Relaxed structures from a DFT study of cyclo[CH(O)CHCHCHCHCH] adsorbed on W(110)

They can include metastable forms and reference structures, such as a clean host or a free molecule. Learned potentials proposed many of the starting structures, and made any amorphous part.

A slab (C6H6OW64), relaxed in rev-vdW-DF2 with the first 32 atoms held:
77
Lattice="10.9878 0 0 -3.6626 10.3594 0 0 0 22.5" pbc="T T F"
W 0 0 6
W 2.747 0 6
W 5.494 0 6
W 8.241 0 6
W -0.916 2.59 6
W 1.831 2.59 6
W 4.578 2.59 6
W 7.325 2.59 6
W -1.831 5.18 6
W 0.916 5.18 6
W 3.663 5.18 6
W 6.41 5.18 6
W -2.747 7.769 6
W 0 7.769 6
W 2.747 7.769 6
W 5.494 7.769 6
W 0.916 1.295 8.243
W 3.663 1.295 8.243
W 6.41 1.295 8.243
W 9.156 1.295 8.243
W 0 3.885 8.243
W 2.747 3.885 8.243
W 5.494 3.885 8.243
W 8.241 3.885 8.243
W -0.916 6.475 8.243
W 1.831 6.475 8.243
W 4.578 6.475 8.243
W 7.325 6.475 8.243
W -1.831 9.064 8.243
W 0.916 9.064 8.243
W 3.663 9.064 8.243
W 6.41 9.064 8.243
W 1.816 10.336 10.448
W 2.739 0 10.48
W 8.226 0 10.486
W 10.966 0.008 10.494
W -0.915 2.619 10.47
W 1.842 2.588 10.48
W 4.598 2.582 10.503
W 7.341 2.59 10.535
W -1.829 5.195 10.479
W 0.927 5.184 10.49
W 3.678 5.164 10.491
W 6.423 5.165 10.517
W 2.748 7.75 10.475
W -0.009 7.764 10.491
W 5.491 7.766 10.488
W 8.226 7.777 10.494
W 0.034 3.926 12.607
W 4.604 6.465 12.648
W 7.334 6.528 12.644
W 0.867 9.042 12.619
W 3.624 9.037 12.645
W 6.326 1.176 12.71
W 0.936 1.318 12.65
W 3.648 1.274 12.655
W 2.794 3.871 12.66
W -0.918 6.478 12.65
W 1.85 6.472 12.652
W -1.852 9.083 12.664
W 6.409 9.085 12.681
W 9.247 1.365 12.757
W 5.495 3.898 12.757
W 8.273 3.913 12.755
O 6.876 3.78 14.359
C 7.338 0.097 14.605
C 8.831 0.065 14.663
C 8.827 2.532 14.79
C 6.595 1.367 14.867
C 9.552 1.282 14.955
H 5.628 9.482 15.024
H 9.404 3.402 15.138
H 3.192 9.569 15.059
C 7.362 2.624 15.169
H 10.541 1.239 15.414
H 5.69 1.236 15.467
H 7.228 2.952 16.218

A slab (C6H6OW64), relaxed in rev-vdW-DF2 with the first 32 atoms held:
77
Lattice="10.9878 0 0 -3.6626 10.3594 0 0 0 22.5" pbc="T T F"
W 0 0 6
W 2.747 0 6
W 5.494 0 6
W 8.241 0 6
W -0.916 2.59 6
W 1.831 2.59 6
W 4.578 2.59 6
W 7.325 2.59 6
W -1.831 5.18 6
W 0.916 5.18 6
W 3.663 5.18 6
W 6.41 5.18 6
W -2.747 7.769 6
W 0 7.769 6
W 2.747 7.769 6
W 5.494 7.769 6
W 0.916 1.295 8.243
W 3.663 1.295 8.243
W 6.41 1.295 8.243
W 9.156 1.295 8.243
W 0 3.885 8.243
W 2.747 3.885 8.243
W 5.494 3.885 8.243
W 8.241 3.885 8.243
W -0.916 6.475 8.243
W 1.831 6.475 8.243
W 4.578 6.475 8.243
W 7.325 6.475 8.243
W -1.831 9.064 8.243
W 0.916 9.064 8.243
W 3.663 9.064 8.243
W 6.41 9.064 8.243
W 2.729 0.012 10.523
W 5.483 0.017 10.485
W 8.241 -0.001 10.475
W -0.891 2.572 10.496
W 1.849 2.586 10.489
W 4.59 2.603 10.464
W 7.334 2.586 10.489
W -1.825 5.172 10.489
W 0.916 5.18 10.475
W 3.663 5.187 10.485
W 6.411 5.179 10.492
W -0.019 7.774 10.485
W 2.73 7.781 10.496
W 5.487 7.766 10.485
W 8.233 7.754 10.464
W -3.653 10.344 10.489
W 6.419 1.288 12.64
W 9.145 1.282 12.638
W 0.008 3.899 12.638
W 2.755 3.905 12.631
W 5.497 3.884 12.634
W -0.907 6.466 12.639
W 1.845 6.456 12.638
W 7.327 6.472 12.634
W 3.684 9.057 12.639
W 6.393 9.05 12.631
W 3.665 1.313 12.738
W 8.246 3.88 12.659
W 4.581 6.473 12.661
W -1.848 9.056 12.738
W 0.931 9.053 12.777
W 0.881 1.319 12.891
O 0.971 1.254 14.8
C 4.531 0.266 14.891
C 3.366 1.122 14.945
C -0.569 8.59 14.887
C -1.765 9.401 14.945
C 0.754 9.181 14.971
H 5.507 0.685 15.172
H -0.637 7.53 15.168
C 2.046 0.495 15.371
H 3.546 2.101 15.406
H 1.558 8.612 15.44
H -2.627 8.904 15.407
H 1.933 0.575 16.474

A slab (C6H6OW64), relaxed in rev-vdW-DF2 with the first 32 atoms held:
77
Lattice="10.9878 0 0 -3.6626 10.3594 0 0 0 22.5" pbc="T T F"
W 0 0 6
W 2.747 0 6
W 5.494 0 6
W 8.241 0 6
W -0.916 2.59 6
W 1.831 2.59 6
W 4.578 2.59 6
W 7.325 2.59 6
W -1.831 5.18 6
W 0.916 5.18 6
W 3.663 5.18 6
W 6.41 5.18 6
W -2.747 7.769 6
W 0 7.769 6
W 2.747 7.769 6
W 5.494 7.769 6
W 0.916 1.295 8.243
W 3.663 1.295 8.243
W 6.41 1.295 8.243
W 9.156 1.295 8.243
W 0 3.885 8.243
W 2.747 3.885 8.243
W 5.494 3.885 8.243
W 8.241 3.885 8.243
W -0.916 6.475 8.243
W 1.831 6.475 8.243
W 4.578 6.475 8.243
W 7.325 6.475 8.243
W -1.831 9.064 8.243
W 0.916 9.064 8.243
W 3.663 9.064 8.243
W 6.41 9.064 8.243
W 0.019 0.011 10.466
W 8.242 0.008 10.454
W -0.917 2.596 10.486
W 1.832 2.592 10.494
W 4.578 2.576 10.479
W 7.324 2.589 10.474
W 0.903 5.187 10.493
W 3.657 5.172 10.477
W 6.399 5.183 10.492
W 9.146 5.188 10.492
W -2.746 7.774 10.51
W -0.004 7.774 10.493
W 2.768 7.754 10.509
W 5.495 7.777 10.505
W 1.855 10.34 10.502
W -0.907 10.35 10.491
W 0.928 1.312 12.633
W 6.427 1.284 12.65
W 9.157 1.331 12.615
W 5.492 3.823 12.621
W 2.742 3.863 12.629
W 0.872 9.064 12.644
W 6.374 9.147 12.616
W 3.663 1.284 12.659
W -0.003 3.886 12.67
W 8.225 3.896 12.651
W -0.888 6.437 12.659
W 7.292 6.409 12.741
W 1.805 6.475 12.651
W -1.827 9.057 12.71
W 4.566 6.401 12.784
W 3.717 9.085 12.843
O 7.511 8.18 14.102
C 5.302 9.091 14.749
C 5.879 6.614 14.774
C 3.512 7.344 14.892
C 4.479 6.292 15.001
C 3.869 8.759 14.982
H 6.574 5.84 15.143
C 6.342 8.017 15.066
H 2.478 7.088 15.171
H 5.565 10.058 15.197
H 4.177 5.328 15.409
H 3.277 9.395 15.644
H 6.775 8.144 16.076

A slab (C6H6OW64), relaxed in rev-vdW-DF2 with the first 32 atoms held:
77
Lattice="10.9878 0 0 -3.6626 10.3594 0 0 0 22.5" pbc="T T F"
W 0 0 6
W 2.747 0 6
W 5.494 0 6
W 8.241 0 6
W -0.916 2.59 6
W 1.831 2.59 6
W 4.578 2.59 6
W 7.325 2.59 6
W -1.831 5.18 6
W 0.916 5.18 6
W 3.663 5.18 6
W 6.41 5.18 6
W -2.747 7.769 6
W 0 7.769 6
W 2.747 7.769 6
W 5.494 7.769 6
W 0.916 1.295 8.243
W 3.663 1.295 8.243
W 6.41 1.295 8.243
W 9.156 1.295 8.243
W 0 3.885 8.243
W 2.747 3.885 8.243
W 5.494 3.885 8.243
W 8.241 3.885 8.243
W -0.916 6.475 8.243
W 1.831 6.475 8.243
W 4.578 6.475 8.243
W 7.325 6.475 8.243
W -1.831 9.064 8.243
W 0.916 9.064 8.243
W 3.663 9.064 8.243
W 6.41 9.064 8.243
W 5.5 0.004 10.505
W 8.248 0.004 10.454
W -0.909 2.591 10.486
W 1.842 2.583 10.492
W 4.582 2.592 10.509
W 7.329 2.612 10.465
W -1.83 5.182 10.494
W 0.927 5.171 10.493
W 3.669 5.177 10.493
W 6.398 5.186 10.491
W -0.005 7.762 10.478
W 2.725 7.784 10.509
W 5.468 7.786 10.502
W 8.228 7.765 10.479
W -3.663 10.358 10.474
W -0.909 10.35 10.493
W 6.499 1.29 12.615
W 9.191 1.308 12.616
W 8.253 3.903 12.633
W 4.592 6.433 12.643
W -0.933 6.464 12.63
W -1.888 9.042 12.622
W 3.612 1.241 12.742
W 0.931 1.284 12.651
W 0.003 3.883 12.67
W 2.701 3.898 12.659
W 5.486 3.886 12.709
W 1.84 6.45 12.651
W 7.315 6.472 12.658
W 6.394 9.079 12.65
W 0.853 9.029 12.787
W 3.663 9.125 12.842
O 5.204 2.044 14.099
C 6.808 0.275 14.748
C 0.618 10.339 14.777
C 2.107 8.36 14.903
C 0.79 8.914 15.006
C 3.316 9.174 14.984
H 3.319 0.373 15.148
C 5.446 0.89 15.067
H 7.629 0.849 15.195
H 2.216 7.301 15.18
H -0.015 8.304 15.414
H 4.12 8.832 15.639
H 5.421 1.344 16.075

A slab (C6H6OW64), relaxed in rev-vdW-DF2 with the first 32 atoms held:
77
Lattice="10.9878 0 0 -3.6626 10.3594 0 0 0 22.5" pbc="T T F"
W 0 0 6
W 2.747 0 6
W 5.494 0 6
W 8.241 0 6
W -0.916 2.59 6
W 1.831 2.59 6
W 4.578 2.59 6
W 7.325 2.59 6
W -1.831 5.18 6
W 0.916 5.18 6
W 3.663 5.18 6
W 6.41 5.18 6
W -2.747 7.769 6
W 0 7.769 6
W 2.747 7.769 6
W 5.494 7.769 6
W 0.916 1.295 8.243
W 3.663 1.295 8.243
W 6.41 1.295 8.243
W 9.156 1.295 8.243
W 0 3.885 8.243
W 2.747 3.885 8.243
W 5.494 3.885 8.243
W 8.241 3.885 8.243
W -0.916 6.475 8.243
W 1.831 6.475 8.243
W 4.578 6.475 8.243
W 7.325 6.475 8.243
W -1.831 9.064 8.243
W 0.916 9.064 8.243
W 3.663 9.064 8.243
W 6.41 9.064 8.243
W 0 0.006 10.494
W 8.242 0.002 10.475
W 1.822 2.577 10.476
W 4.559 2.579 10.475
W 7.314 2.604 10.491
W 10.068 2.595 10.486
W 0.925 5.168 10.497
W 3.661 5.159 10.47
W 6.404 5.2 10.511
W 9.133 5.201 10.503
W -2.728 7.78 10.472
W 0.006 7.761 10.486
W 2.756 7.757 10.488
W 5.536 7.768 10.483
W -0.908 10.356 10.494
W 1.834 10.351 10.476
W 0.915 1.301 12.646
W 3.665 1.273 12.63
W 6.417 1.27 12.635
W -0.003 3.89 12.644
W 8.262 3.858 12.647
W -1.828 9.055 12.643
W 3.67 9.088 12.634
W 6.422 9.077 12.623
W 9.158 1.299 12.654
W 5.512 3.825 12.736
W 2.774 3.873 12.75
W -0.925 6.482 12.651
W 1.812 6.51 12.676
W 4.536 6.498 12.682
W 0.93 9.046 12.657
W 7.304 6.455 12.923
C 3.203 5.834 14.639
O 6.912 6.185 14.769
C 4.19 3.596 14.936
C 5.527 4.173 14.939
C 3.003 4.402 14.902
H 2.318 6.466 14.908
C 4.512 6.472 14.871
H 4.087 2.558 15.273
C 5.684 5.632 15.341
H 4.463 7.463 15.338
H 6.281 3.521 15.398
H 2.126 4.086 15.473
H 5.838 5.716 16.436
